Simulation summary

When W3Mn3B4 (space group Amm2) is calculated with DFT (PBEsol), the total magnetic moment per atom is 0.47 μB per atom.